Calculated properties

r2SCAN+SOC run on Co2NiGe2 in R3m, -1.6% axial strain in the [11-20] direction finished: density of states within about 0.2 eV of the Fermi level = 0.489 states/eV per atom
PBEsol run on Ti8Si5C in I-4 finished: bulk modulus = 146 GPa
r2SCAN run on L12 Ni3Fe in Pm-3m, -3% uniaxial strain along [110], other dimensions held (remark: without LO-TO splitting) finished: top optical phonon = 323 cm⁻¹
PET-OMAD-S (machine-learned potential) run on BaPtSe in P63/mmc (remark: without LO-TO splitting) finished: top optical phonon = 147 cm⁻¹